Simulation summary

Crystal  Symmetry  Case  Method  Remark  Result
Ba2Ag  I4/mmm  (110) surface, 11.5 Å film  N12  -  density of states within about 0.2 eV of the Fermi level 1.170 states/eV per atom
trigonal TiCoGe  P31m, no. 157  Ru dopant on a Ge site (RuGe) (next to 3 Co and 6 Ti), substituted fraction x = 1/9  DFT (PBEsol)  doubtful: it relaxed to a cell whose proportions differ from the given one's by over 8%  substitution energy 2.14 eV